Computed values

Q: What does r²SCAN+rVV10 give for a (001)-oriented surface of Ba6BiSe4 in Cmcm, #63 (terminated by Ba over Se and Ba)?
A: The E_vac − E_F is 2.34 eV.

Q: What does HSE06 hybrid DFT give for Te on the Sb site (Te(Sb)) in Y3Au3Sb4 in I-43d, #220 (remark: further charges may be stable)?
A: The E(+/0) - E_VBM is 0.97 eV and the donor ionization energy (+/0) is 0.00 eV.

Q: What does r2SCAN meta-GGA give for a vacancy–vacancy defect pair (V(La)–V(O)) in A-type La2O3 (remark: the host may rearrange around v_La–v_O(+1))?
A: The E(+/-) - E_VBM is 0.57 eV.

Q: What does HSE06 hybrid DFT give for a vacancy of Al next to interstitial H in θ-Al2O3 in C2/m (remark: v_Al–H_i(-4) may not be converged)?
A: The metastable E(3-/4-) - E_VBM is 4.34 eV and the metastable E_CBM - E(3-/4-) is 2.23 eV.